At the DFT (r2SCAN) level, NiPdGe2 (P21/m) shows an optical absorption per unit volume of a small spherical particle in water between 400 and 700 nm of 13 μm²/μm³ and an optical absorption per unit volume of a small spherical particle in water between 700 and 1350 nm of 5.5 μm²/μm³.
According to DFT (r2SCAN), CaAuGa2 (Cmcm) has an optical absorption per unit volume of a small spherical particle in water between 400 and 700 nm of 14 μm²/μm³ and an optical absorption per unit volume of a small spherical particle in water between 700 and 1350 nm of 6.0 μm²/μm³.
At the DFT (r2SCAN) level, Mn4InGeC2 (P-6m2) shows an optical absorption per unit volume of a small spherical particle in water between 400 and 700 nm of 11 μm²/μm³ and an optical absorption per unit volume of a small spherical particle in water between 700 and 1350 nm of 3.8 μm²/μm³.
According to DFT (r2SCAN), Nb4CoNi (P4/mcc) has an optical absorption per unit volume of a small spherical particle in water between 400 and 700 nm of 11 μm²/μm³ and an optical absorption per unit volume of a small spherical particle in water between 700 and 1350 nm of 3.3 μm²/μm³.
According to DFT (r2SCAN), La2Ni2Si (Immm) has an optical absorption per unit volume of a small spherical particle in water between 400 and 700 nm of 15 μm²/μm³ and an optical absorption per unit volume of a small spherical particle in water between 700 and 1350 nm of 4.3 μm²/μm³.
At the DFT (r2SCAN) level, Y3Mg4Ni4 (Immm) shows an optical absorption per unit volume of a small spherical particle in water between 400 and 700 nm of 18 μm²/μm³ and an optical absorption per unit volume of a small spherical particle in water between 700 and 1350 nm of 4.6 μm²/μm³.
At the DFT (r2SCAN) level, Mg6Ir2Pt (P-3m1) shows an optical absorption per unit volume of a small spherical particle in water between 400 and 700 nm of 18 μm²/μm³ and an optical absorption per unit volume of a small spherical particle in water between 700 and 1350 nm of 5.3 μm²/μm³.
At the DFT (r2SCAN) level, Mg2Zr2Zn15 (R-3m) shows an optical absorption per unit volume of a small spherical particle in water between 400 and 700 nm of 8.8 μm²/μm³ and an optical absorption per unit volume of a small spherical particle in water between 700 and 1350 nm of 4.0 μm²/μm³.
At the r²SCAN+rVV10 level, LaIrBr (P-3m1) shows an optical absorption per unit volume of a small spherical particle in water between 400 and 700 nm of 11 μm²/μm³ and an optical absorption per unit volume of a small spherical particle in water between 700 and 1350 nm of 3.3 μm²/μm³.
According to DFT (r2SCAN), Sr2ScPt4Si3 (P-4m2) has an optical absorption per unit volume of a small spherical particle in water between 400 and 700 nm of 21 μm²/μm³ and an optical absorption per unit volume of a small spherical particle in water between 700 and 1350 nm of 8.4 μm²/μm³.
At the DFT (r2SCAN) level, Ni3Cu (R-3m) shows an optical absorption per unit volume of a small spherical particle in water between 400 and 700 nm of 19 μm²/μm³ and an optical absorption per unit volume of a small spherical particle in water between 700 and 1350 nm of 3.6 μm²/μm³.
At the DFT (r2SCAN) level, Sc6SbAs5 (C2/m) shows an optical absorption per unit volume of a small spherical particle in water between 400 and 700 nm of 12 μm²/μm³ and an optical absorption per unit volume of a small spherical particle in water between 700 and 1350 nm of 4.1 μm²/μm³.
At the DFT (r2SCAN) level, Sr2Mg (P4/mmm) shows an optical absorption per unit volume of a small spherical particle in water between 400 and 700 nm of 49 μm²/μm³ and an optical absorption per unit volume of a small spherical particle in water between 700 and 1350 nm of 7.2 μm²/μm³.
According to DFT (r2SCAN), Ca5LaGa6 (Cmmm) has an optical absorption per unit volume of a small spherical particle in water between 400 and 700 nm of 20 μm²/μm³ and an optical absorption per unit volume of a small spherical particle in water between 700 and 1350 nm of 5.9 μm²/μm³.
According to DFT (r2SCAN), PrCuPb (P63/mmc) has an optical absorption per unit volume of a small spherical particle in water between 400 and 700 nm of 16 μm²/μm³ and an optical absorption per unit volume of a small spherical particle in water between 700 and 1350 nm of 4.9 μm²/μm³.
At the DFT (r2SCAN) level, Ti3Al2 (R-3m) shows an optical absorption per unit volume of a small spherical particle in water between 400 and 700 nm of 13 μm²/μm³ and an optical absorption per unit volume of a small spherical particle in water between 700 and 1350 nm of 4.5 μm²/μm³.